Calculated properties

With r2SCAN on r2SCAN+rVV10 geometries, we obtain for a surface Cu atom (bonded to H and 8 Cu, and to Si of the adsorbate; 0.1 Å above the adsorbate-free surface's top heavy atom; one of 2 alike) beside intact adsorbed SiH4 on clean (100) surface of copper (coverage 0.99 × 10¹⁴ cm⁻²) (remark: at best metastable, as a reacted form is lower) a Q$_{Bader}$ of Cu (ground state) of 0.01 e and a Bader charge on Cu in the core-hole state, including the charge of the hole of 0.50 e. With r2SCAN meta-GGA, we obtain for substitutional zinc on the copper site paired with a vacancy on the oxygen sublattice in Cu$_2$O in Pn-3m (charge +1, atom: Cu with 1 O at 1.93 Å, 2 Cu at 2.42 to 2.43 Å and 1 Zn at 2.48 Å, 1.5 Å from the defect) a QTAIM atomic charge of Cu in the ground state of 0.26 e and a Cu Bader charge variation ΔQ with respect to the perfect lattice of -0.29 e.